- NH2/NH-terminated a-Si3N4 (4.3 NH2 nm⁻², 4.3 NH nm⁻²), N atom (in C6H18HfN3; bonded to 2 C and Hf; N-C 1.45 Å, N-Hf 2.02 Å) of the adsorbed product of the step N-H* + Hf(NMe2)4 → N-Hf(NMe2)3* + HNMe2, surface concentration Γ = 0.86 nm⁻²: r2SCAN ΔSCF on r2SCAN+rVV10 geometries (remark: its lab check passed, but had no case like this; one small patch, and a learned potential made the glass; the surface is metastable, as it has a lower form; the product may have lower forms) N 1s binding energy (referenced to the vacuum level of the adsorbate-free surface, calibrated to one measured line) 402.21 eV, N 1s relative binding energy (substrate line set to zero) 1.19 eV, initial-state N 1s chemical shift referenced to the substrate signal 1.01 eV, final-state term of ΔE_B(N 1s) relative to the substrate peak 0.18 eV
- α-quartz SiO2(0001) surface at a geminal hydroxyl coverage of 9.7 nm⁻², N atom (in a molecule with no bond to the surface; bonded to 2 H and 2 C; donating 2 H bonds to O) of intact adsorbed HNMe2, surface concentration Γ = 0.70 nm⁻²: r2SCAN ΔSCF on r2SCAN+rVV10 geometries (remark: its lab check passed, but had no case like this) N 1s binding energy (referenced to the vacuum level of the adsorbate-free surface, calibrated to one measured line) 406.72 eV